DFT results

orthorhombic Ba2OBr2 (space group Ibam), (130)-oriented surface by r²SCAN → γ_surf 0.30 J/m^2
monoclinic SiSeS (space group P2_1/c) by derived from diffusion Monte Carlo on cohesion (with LDA's fixed nodes) and from the RPA on formation and cohesion (on r2SCAN's orbitals) → cohesive-energy deficit in the random-phase approximation (RPA) 0.20 eV per atom
tetragonal Ta2Mo3 (space group I4/mmm) by r²SCAN → bulk modulus K 248 GPa
rhombohedral SbSiTe3 (space group R-3) by r2SCAN+D4 → D_calc 5.40 g/cm³, decomposition energy (negative if stable) -24 meV/atom
CaFe2O4-type strontium yttrate by r²SCAN → D_calc 5.35 g/cm³, decomposition energy (negative if stable) -11 meV/atom, cohesive energy 6.68 eV per atom; vs experiment: density 5.28 g/cm³ (ceramic, 298 K, bulk density of sintered sample, 98.8% dense)
orthorhombic perovskite calcium hafnium oxide by the RPA on formation and cohesion (on r2SCAN's orbitals) → cohesive energy in the random-phase approximation 6.70 eV per atom, E_f (RPA) -3.65 eV per atom; vs experiment: formation enthalpy -433 kcal/mol (298 K)
rhombohedral Na2ZrBr6 (space group R-3) by HSE06 → calculated direct gap E_g^dir 3.90 eV, calculated fundamental gap including spin–orbit effects 3.72 eV
monoclinic LiV2N3 (space group C2/m), (10-1)-oriented surface by r²SCAN → γ_surf 0.78 J/m^2
orthorhombic calcium dichloride (space group Pnnm) by AFQMC on cohesion (with the RPA's size correction) → AFQMC cohesive energy 4.28 eV per atom, ratio of the correlation contribution to the total cohesive energy 21 %; vs experiment: cohesive energy 1217.4 kJ/mol (298 K, enthalpy of atomisation at 298.15 K)
corundum-type dithallium trioxide by r²SCAN → magnetic moment 0.00 μ_B/atom
anilite (Cu7S4), (011)-oriented surface by r2SCAN+rVV10 → γ_surf 0.51 J/m^2
monoclinic MoMnAs2 (space group P2_1/m), (102)-oriented surface by r²SCAN → γ_surf 1.01 J/m^2